Simulation summary

## NbNi4Al5 in P4/mmm, (101) surface, 8.4 Å film
MS0 results
electron work function: 4.33 eV

## HfCoGe in Pnma, (100) surface, 16.0 Å film
HSE06 results
electron work function: 4.74 eV

## Nb3Cr in Fm-3m, (110) surface, 4.5 Å film
PBEsol results
electron work function: 4.43 eV

## SrNiGe2 in R-3m, (11-20) surface, 8.0 Å film
r2SCAN+rVV10 results
electron work function: 3.56 eV

## HfCrAl$_4$ in Pmma, #51, (001)-oriented surface, 19.7 Å film
HSE12 results
remark: doubtful
electron work function: 4.14 eV

## V$_4$Rh in C2/m, #12, (010)-oriented surface, 4.1 Å film
r2SCAN+SOC results
electron work function: 4.51 eV

## Mg$_4$ZnIn$_5$ in P4/mmm, #123, (101)-oriented surface, 6.3 Å film
LDA results
electron work function: 3.87 eV

## B2 YAl, (110)-oriented surface, 10.1 Å film
HSEsol results
remark: doubtful
electron work function: 3.33 eV